Computed values

We ran GGA-PBEsol on the (1 1 0) tetragonal Y₂ScAg surface [P4/mmm] (4.9 Å thick) and found that its E_surf is 0.98 J m-2. We ran DFT-LDA on the (101̄0) trigonal Pd₄Cu₃Ga₂ surface [P3̄m1] (14.5 Å thick) (remark: doubtful: it includes the strain energy of another functional's geometry) and found that its E_surf is 2.06 J m-2. We ran HSE06 hybrid DFT on the (100) surface of HfTi2N2 [Immm] (9.3 Å film) (remark: doubtful: it includes the strain energy of another functional's geometry) and found that its E_surf is 2.96 J m-2. We ran r2SCAN meta-GGA on the (1 1 0) tetragonal VRh₃Ga₂ surface [P4/mmm] (6.0 Å thick) and found that its E_surf is 1.90 J m-2. When the (1 1 0) cubic LaYInGa surface [F4̄3m] (7.9 Å thick) is calculated with rMS-RPBEl (remark: doubtful: it includes the strain energy of another functional's geometry), the E_surf is 0.90 J m-2. When the (1 1 0) tetragonal Ti₃Mo₂Pt surface [P4/mmm] (6.7 Å thick) is calculated with r2SCAN meta-GGA, the E_surf is 2.30 J m-2. When the (0 1 0) triclinic InGa₃PSb₃ surface [P1] (10.7 Å thick) is calculated with r²SCAN+SOC (remark: doubtful: it includes the strain energy of another functional's geometry), the E_surf is 0.47 J m-2. We ran HISS on the (0 1 0) monoclinic Y₂ScIn₃Se₆ surface [C2/m] (12.0 Å thick) (remark: doubtful: it includes the strain energy of another functional's geometry) and found that its E_surf is 0.64 J m-2. We ran GGA-PBEsol on the (0 0 1) tetragonal CaNi₄Sn₆ surface [I4̄2m] (14.0 Å thick) and found that its E_surf is 0.60 J m-2. We ran r2SCAN meta-GGA on the (100) surface of CaZnPtGe2 [I-4m2] (4.2 Å film) and found that its E_surf is 0.87 J m-2. When the (101̄1) hexagonal close-packed Ru surface (4.1 Å thick) is calculated with EAM (force field), the E_surf is 2.99 J m-2. We ran DFT-LDA on the (1 1 0) monoclinic AuAlS₂ surface [P2/c] (6.3 Å thick) (remark: doubtful: it includes the strain energy of another functional's geometry) and found that its E_surf is 1.02 J m-2.